Calculated properties

With PET-OMAD-S (machine-learned potential), we obtain for CdAl4SbAsP2Se [Pm] a bulk modulus B0 of 65 GPa.
With DFT (PBEsol), we obtain for Sc3Ni8In [P3m1] a bulk modulus B0 of 161 GPa.
With DFT (PBEsol), we obtain for SrCaSe3S [Aem2] a bulk modulus B0 of 51 GPa.
With SevenNet-0 (machine-learned potential), we obtain for Ba3In2P4 [C2/m] a bulk modulus B0 of 33 GPa.
Calculations on KCaBrI2 [P21/m] with DFT (PBEsol) yield a bulk modulus B0 of 8 GPa.
With PET-OMat-S (machine-learned potential), we obtain for PuGa2 [Fd-3m] a bulk modulus B0 of 63 GPa.
With DFT (PBEsol), we obtain for Cs3CoH6 [Fm-3m] a bulk modulus B0 of 24 GPa.
With DFT (PBEsol), we obtain for Sn2Si5 [C2/m] a bulk modulus B0 of 72 GPa.
With DFT (PBEsol), we obtain for Nb5VCr2 [C2] a bulk modulus B0 of 197 GPa.
Calculations on TiCo2NiSi2 [P21/m] with MACE-MPA-0 (machine-learned potential) yield a bulk modulus B0 of 194 GPa.
With DFT (PBEsol), we obtain for Ti3VMo4Pd4 [I4mm] a bulk modulus B0 of 207 GPa.
With PET-OMat-S (machine-learned potential), we obtain for BaEu2Cu6Al3 [C2/m] a bulk modulus B0 of 54 GPa.
Calculations on WRuGe2 [Fm-3m] with PET-MAD-S 1.6 (machine-learned potential) yield a bulk modulus B0 of 196 GPa.
Calculations on PdPtSi [P4/nmm] with MACE-MPA-0 (machine-learned potential) yield a bulk modulus B0 of 181 GPa.
With PET-OMat-S (machine-learned potential), we obtain for Cs4CrSeS3 [Cm] a bulk modulus B0 of 13 GPa.
With PBEsol+D3(BJ), we obtain for Te2As2Se [R-3m] a bulk modulus B0 of 63 GPa.
With SevenNet-l3i5+D3(BJ) (machine-learned potential), we obtain for In2Se2S3 [C2/m] a bulk modulus B0 of 22 GPa.
With MACE-MPA-0 (machine-learned potential), we obtain for Ni3Sn2Sb2 [Cm] a bulk modulus B0 of 98 GPa.
Calculations on GaNbO4 [Pnc2] with SevenNet-l3i5 (machine-learned potential) yield a bulk modulus B0 of 170 GPa.
Calculations on Pd3RhNi4As2P2 [I4mm] with DFT (PBEsol) yield a bulk modulus B0 of 192 GPa.
Calculations on Ni3B [I-4] with SevenNet-0 (machine-learned potential) yield a bulk modulus B0 of 228 GPa.
With MACE-MPA-0 (machine-learned potential), we obtain for B8N3P4As [Pmm2] a bulk modulus B0 of 196 GPa.
Calculations on In2SnSe3 [P21/m] with PET-OMat-S (machine-learned potential) yield a bulk modulus B0 of 11 GPa.
Calculations on CdZn5Se4Te2 [P31m] with Stillinger-Weber (force field) yield a bulk modulus B0 of 70 GPa.
With DFT (PBEsol), we obtain for MgHfNiZn [F-43m] a bulk modulus B0 of 117 GPa.
With MACE-MPA-0 (machine-learned potential), we obtain for Ni2AuGa [Pmma] a bulk modulus B0 of 150 GPa.
Calculations on LaScTi2O6 [R3] with MACE-MPA-0 (machine-learned potential) yield a bulk modulus B0 of 146 GPa.
With PET-OMat-S (machine-learned potential), we obtain for Sc2Mn2Fe3CoC2 [Fmmm] a bulk modulus B0 of 179 GPa.
With PET-OMat-S (machine-learned potential), we obtain for Ru3Co2Cu [Amm2] a bulk modulus B0 of 197 GPa.
With DFT (PBEsol), we obtain for MnAuO3 [P21/m] (remark: not the ground state) a bulk modulus B0 of 88 GPa.
Calculations on CoPdNi3 [R3m] with MACE-MPA-0 (machine-learned potential) yield a bulk modulus B0 of 199 GPa.
Calculations on Cd2Zn2Se3Te [R3m] with DFT (PBEsol) yield a bulk modulus B0 of 54 GPa.